Calculated properties

| Compound | Space group | Functional | Energy at which direct absorption first reaches 1 per micrometre [eV] | Calculated optical absorption onset relative to Eg [eV] | Energy at which direct absorption first reaches 10 per micrometre [eV] | Absorption coefficient at 589 nm from direct transitions [per μm] | Ideal solar conversion efficiency of a 0.5 micron thick PV cell without phonon-assisted absorption [%] |
|---|---|---|---|---|---|---|---|
| C₈H₁₂O₂ | P2₁/c | r2SCAN+rVV10 shifted to the HSE06 gap | 6.86 | 0.98 | 8.34 | 0.00 | 0.0 |
| CsKSnO3 | Cmcm | r2SCAN shifted to the HSE06 gap | 4.26 | 0.45 | 4.92 | 0.00 | 0.0 |
| Ca2ScGaS5 | Cmc21 | r2SCAN shifted to the HSE06 gap | 3.24 | 0.48 | 3.84 | 0.00 | 2.4 |
| KYC₂O₆ | C2/c | r2SCAN shifted to the HSE06 gap | 6.98 | 0.79 | 7.65 | 0.00 | 0.0 |
| C₁₄H₁₄Cl₂Sn | C2/c | r2SCAN+rVV10 shifted to the HSE06 gap | 3.89 | 0.16 | 3.99 | 0.00 | 0.1 |
| Rb2TcCl5F | I4mm | r2SCAN+rVV10 shifted to the HSE06 gap | 3.62 | 0.30 | 3.65 | 0.00 | 0.8 |
| RbSbCl₂F₂ | P2/c | r2SCAN+rVV10 shifted to the HSE06 gap | 4.84 | 0.28 | 5.07 | 0.00 | 0.0 |
| FeCoLiO₄ | Imma | r2SCAN+U shifted to the HSE06 gap | 3.09 | 0.15 | 3.47 | 0.00 | 3.4 |
| LiVPO4 | Cmcm | r2SCAN+U shifted to the HSE06 gap | 4.88 | 0.40 | 5.76 | 0.00 | 0.0 |
| K₃BN₂ | R3̄c | r2SCAN shifted to the HSE06 gap | 3.71 | 0.80 | 4.97 | 0.00 | 1.1 |
| monoclinic Ga₂S₃ | - | r2SCAN shifted to the HSE06 gap | 3.21 | 0.13 | 3.88 | 0.00 | 2.8 |
| Bi₃GdO₄Br₄ | P4mm | r2SCAN+rVV10 shifted to the HSE06 gap | 3.82 | 0.90 | 4.32 | 0.00 | 0.4 |
| C₂H₁₂MoN₆O₄ | P2₁/m | r2SCAN+rVV10 shifted to the HSE06 gap | 5.79 | 0.10 | 5.96 | 0.00 | 0.0 |
| LiBH₄·H₂O | P2₁/c | r2SCAN+rVV10 shifted to the HSE06 gap | 8.10 | 0.14 | 8.57 | 0.00 | 0.0 |
| CrAlCa₂O₅ | Ima2 | r2SCAN+U shifted to the HSE06 gap | 4.82 | 0.80 | 5.90 | 0.00 | 0.0 |
| Hg₃CuRb₄F₁₂ | I4/mmm | r2SCAN shifted to the HSE06 gap | 2.99 | 0.23 | 5.17 | 0.00 | 4.2 |